DFT results

Cd3Zn3STe5 (Cm), -1.5% biaxial strain in the (001) plane; PET-OMAD-S (machine-learned potential); E(ε) − E(0) 3.730 meV per atom; average in-plane stress (σxx + σyy)/2 (tensile > 0) -1.379 GPa
nevskite (BiSe) (P-3m1), +1% (0001) biaxial strain; LDA; E(ε) − E(0) 1.392 meV per atom; average in-plane stress (σxx + σyy)/2 (tensile > 0) 0.810 GPa